Computed values

## Ga3In3Sb5P [Cm]
optB88-vdW results
remark: doubtful: it includes the strain energy of another functional's geometry
mixing enthalpy with respect to Cm InGaP2 and Cm InGaSb2: 33.58 meV atom⁻¹

## InGaSbP [Cm]
optB88-vdW results
remark: doubtful: it includes the strain energy of another functional's geometry
mixing enthalpy with respect to Cm InGaP2 and Cm InGaSb2: 44.47 meV atom⁻¹